DFT results

With DFT (r2SCAN), we obtain for the (11-20) surface of rhombohedral AlBiO3 (R3c, #161) (t_film = 5.4 Å) (remark: doubtful: it includes the strain energy of another functional's geometry) an E_surf of 0.7 J m-2.
Calculations on the (110) surface of rocksalt tantalum monocarbide (t_film = 11.1 Å) with DFT (PBE) yield an E_surf of 3.3 J m-2. Measurements on TaC (phase not stated) find a mean surface energy of 1.29 J/m² (1373 K).
With MACE-MPA-0 (machine-learned potential), we obtain for the (11-20) surface of hexagonal zinc telluride (P6_3mc, #186) (t_film = 10.9 Å) an E_surf of 0.2 J m-2. Experiment gives ZnTe (F-43m) a surface energy of 0.56 J/m² ((110) face, fracture energy, fracture experiments).
With revPBE+D3(BJ), we obtain for the (010) surface of orthorhombic alane (Pnnm, #58) (t_film = 3.7 Å) an E_surf of 0.7 J m-2.
Calculations on the (001) surface of monoclinic Sn2Ni3Sb2 (C2/m, #12) (t_film = 10.2 Å) with DFT (r2SCAN) (remark: doubtful: it includes the strain energy of another functional's geometry) yield an E_surf of 0.7 J m-2.
With WC, we obtain for the (11-20) surface of hexagonal CoRh (P-6m2, #187) (t_film = 8.0 Å) (remark: doubtful: it includes the strain energy of another functional's geometry) an E_surf of 2.7 J m-2.
Calculations on the (0001) surface of trigonal tellurium (t_film = 4.0 Å) with DFT (PBE) (remark: doubtful: it includes the strain energy of another functional's geometry) yield an E_surf of 0.5 J m-2.
With DFT (r2SCAN), we obtain for the (11-20) surface of 3R-calcium disilicide (t_film = 7.6 Å) an E_surf of 1.2 J m-2.
Calculations on the (110) surface of full-Heusler SnMnNi2 (t_film = 6.3 Å) with DFT (PBE) (remark: doubtful: it includes the strain energy of another functional's geometry) yield an E_surf of 1.4 J m-2.
Calculations on the (100) surface of orthorhombic ordered Cd0.8Zn0.2Te (Imm2, #44) (t_film = 9.2 Å) with MACE-MPA-0 (machine-learned potential) yield an E_surf of 0.2 J m-2.
Calculations on the (100) surface of orthorhombic ordered W0.25Mo0.75C (Imm2, #44) (t_film = 7.2 Å) with PET-MAD-S 1.6 (machine-learned potential) yield an E_surf of 3.6 J m-2.
Calculations on the (001) surface of C49-titanium disilicide (t_film = 3.6 Å) with DFT (PBEsol) (remark: doubtful: it includes the strain energy of another functional's geometry) yield an E_surf of 2.0 J m-2.